{"compound": "Pb7S5Se2(110) surface", "space_group": "P-1", "system": "8.2 Å film", "method": "SG4", "electron affinity [eV]": 3.46}
{"compound": "In2Y6CO", "space_group": "Fm-3m", "system": "neutral In vacancy (V_In), 30-atom cell", "method": "DFT-r2SCAN", "density of states within about 0.4 eV of the Fermi level [states/eV per atom]": 0.622}
{"compound": "WNb11", "space_group": "Immm", "method": "DFT-PBEsol", "remark": "without LO-TO splitting", "highest zone-center phonon [cm⁻¹]": 216}
{"compound": "TbH2O2Cl", "space_group": "P21/m", "system": "(010) surface, 3.6 Å film", "method": "HSE03", "remark": "not the ground state", "magnetic moment [μB per atom]": 1.00}
{"compound": "Cu3BaO4", "space_group": "Cmmm", "system": "Se-on-Cu substitution (Se_Cu) (site 2 of 2), 1 in 12", "method": "DFT-HSE06", "remark": "doubtful: it includes the strain energy of another functional's geometry", "substitution energy [eV]": 1.59}
{"compound": "AlCu4Sc", "space_group": "F-43m", "system": "neutral Cu-on-Sc antisite defect (Cu_Sc), 24-atom cell", "method": "DFT-PBEsol", "density of states within about 0.4 eV of the Fermi level [states/eV per atom]": 0.382}
{"compound": "LaRhNiSnAs", "space_group": "P4/nmm", "system": "(100) surface, 6.4 Å film", "method": "r2SCAN+rVV10", "remark": "doubtful: the cell's symmetry or starting geometry may have kept it from a lower structure", "surface energy [J/m²]": 1.33}
{"compound": "LiGaI4", "space_group": "I-4", "method": "DFT-r2SCAN", "lattice constant a [Å]": 6.579, "lattice constant c [Å]": 11.43}
{"compound": "HfTi2GeO8", "space_group": "Pmm2", "system": "N substituting for O (site 6 of 8), 1 in 32", "method": "SevenNet-0 (machine-learned potential)", "substitution energy [eV]": 4.63}
{"compound": "Rh2HfLa", "space_group": "P4/mmm", "method": "DFT-PBEsol", "elastic constant C13 [GPa]": 106.0, "elastic constant C33 [GPa]": 207.6, "elastic constant C44 [GPa]": 22.48, "Poisson's ratio (Hill average)": 0.386, "longitudinal speed of sound in a polycrystal [km/s]": 3.948, "transverse speed of sound in a polycrystal [km/s]": 1.699}
{"compound": "NiMnCuGeO6", "space_group": "R3", "method": "PBEsol+DMFT", "remark": "not the ground state", "calculated band gap [eV]": 2.65}
{"compound": "ZnIr4Nb3(110) surface", "space_group": "P4/mmm", "system": "6.1 Å film", "method": "DFT-r2SCAN", "density of states within about 0.2 eV of the Fermi level [states/eV per atom]": 0.948}
{"compound": "In3GaAs4", "space_group": "R3m", "system": "neutral Ga vacancy (site 1 of 2), 48-atom cell, from the pure elements", "method": "DFT-HSE06", "remark": "doubtful: it includes the strain energy of another functional's geometry", "formation energy [eV]": 4.18}
{"compound": "Tl2ZrS3", "space_group": "P21/m", "system": "Sb substituting for Zr, 1 in 4", "method": "DFT (LDA)", "remark": "doubtful: it includes the strain energy of another functional's geometry", "substitution energy [eV]": 4.58}
{"compound": "Ga6P4AsSb", "space_group": "Pm", "system": "Te-on-As substitution (Te_As), 1 in 4", "method": "r2SCAN+D4", "remark": "doubtful", "substitution energy [eV]": 1.35}
{"compound": "MgZr3", "space_group": "Pmmn", "system": "(100) surface, 10.3 Å film", "method": "WC", "density of states within about 0.2 eV of the Fermi level [states/eV per atom]": 1.162}
{"compound": "Ca4PBr5(010) surface", "space_group": "C2/m", "system": "4.2 Å film", "method": "DFT (LDA)", "electron affinity [eV]": 3.29}
{"compound": "Ga3In2AsSb4", "space_group": "Imm2", "method": "HSE03", "calculated smallest direct gap [eV]": 0.177}
{"compound": "HfCuInSeS2", "space_group": "P2_1/m", "method": "PET-OMat-S (machine-learned potential)", "shear modulus (Hill average) [GPa]": 18.26, "Young's modulus (Hill average) [GPa]": 46.75, "highest zone-centre vibration of the computed cell [cm⁻¹]": 310.5, "energy of mixing from InCuHfSe3 and InCuHfS3 in the P21/m structure [meV/atom]": 11.25, "Poisson's ratio (Hill average)": 0.280, "longitudinal speed of sound in a polycrystal [km/s]": 3.175}
{"compound": "Nb2Zr2Hf3N7", "space_group": "R3m", "method": "DFT-r2SCAN", "density of states within about 0.4 eV of the Fermi level [states/eV per atom]": 0.335, "shear modulus (Hill average) [GPa]": 164.6, "Young's modulus (Hill average) [GPa]": 413.1, "elastic constant C11 [GPa]": 491.9, "elastic constant C12 [GPa]": 155.0, "elastic constant C13 [GPa]": 199.6}
{"compound": "Bi2RuSc3Y3", "space_group": "P31m", "system": "Pb-on-Bi substitution (Pb_Bi), 1 in 6", "method": "DFT-PBEsol", "substitution energy [eV]": 0.54}
{"compound": "Ag2Au5In3Ni2", "space_group": "Imm2", "method": "optPBE-vdW", "density of states within about 0.4 eV of the Fermi level [states/eV per atom]": 0.447}
{"compound": "Ta2Te3", "space_group": "P21/m", "method": "PET-OMat-S (machine-learned potential)", "remark": "doubtful: it relaxed to a cell whose proportions differ from the given one's by over 8%", "shear modulus (Hill average) [GPa]": 12.08, "Young's modulus (Hill average) [GPa]": 29.46, "highest zone-centre vibration of the computed cell [cm⁻¹]": 222.1, "Poisson's ratio (Hill average)": 0.219, "longitudinal speed of sound in a polycrystal [km/s]": 1.996, "transverse speed of sound in a polycrystal [km/s]": 1.198}
{"compound": "TcNa2I6", "space_group": "R-3", "system": "sheet, 3 layers", "method": "DFT-HSE06", "calculated band gap [eV]": 0.00}